## InGaV2O8 in C2/m
DFT-HSE06 results
remark: doubtful: it includes the strain energy of another functional's geometry
mixing energy relative to InVO$_4$ and GaVO$_4$ in the Cmcm structure: -0.387 meV/atom